Computed values

Compound & Space group & Functional & Electron effective mass [electron masses] \\
\hline
calcium tellurate & I41/a & DFT-r2SCAN & 0.49 \\
MnSrTl2Cl6 & R-3 & r2SCAN+U+rVV10 & 0.86 \\
CsSc2Cl7 & P21/m & r2SCAN+rVV10 & 4.00 \\
Hg3K2Te2 & C2/m & r2SCAN+rVV10 & 0.23 \\
Sn3As2S6 & P-3 & r2SCAN+rVV10 & 0.53 \\
Sc2Sr3O6 & I4/mmm & DFT-r2SCAN & 1.30 \\
TaInBi2O7 & Imma & DFT-r2SCAN & 0.60 \\
C6H10Ag2I2N2S2 & P-1 & r2SCAN+rVV10 & 3.90 \\
thallium tetrachloroaluminate & Pnma & r2SCAN+rVV10 & 1.00 \\
Ir6Ba7O19 & C2/m & DFT-HSE06 & 10.00 \\
K2AuAt & P21/m & r2SCAN+rVV10 & 0.56 \\
V2CaO5 & Cmcm & r2SCAN+U & 9.00 \\
C20H24N2O6 & P-1 & r2SCAN+rVV10 & 1.70 \\
CuSrSbOSe2 & P21/m & DFT-r2SCAN & 0.42 \\
Li2Ni(PO4)F & Pnma & r2SCAN+U & 19.00 \\
GaTeI & Pmn21 & r2SCAN+rVV10 & 0.36 \\
CrLaTe3 & Pnma & r2SCAN+rVV10 & 1.80 \\
ZnMg5O6 & C2/m & DFT-r2SCAN & 0.36 \\
scheelite-type NH4ReO4 & - & r2SCAN+rVV10 & 3.30 \\
GaNa2CsF6 & R3 & DFT-r2SCAN & 0.55 \\
NiSi3P4 & I-42m & DFT-r2SCAN & 0.49 \\
C9H13N3OSSn & P21 & r2SCAN+rVV10 & 11.00 \\
C3H6N6O & P21/c & r2SCAN+rVV10 & 16.00 \\
C16H15ClN2O6 & P-1 & r2SCAN+rVV10 & 5.80 \\